DFT results

Within PBE0@PBE, Al2YLaO6 (R32, #155) (-2.4% biaxial strain parallel to (0001)) is found to have a computed band gap of 7.15 eV.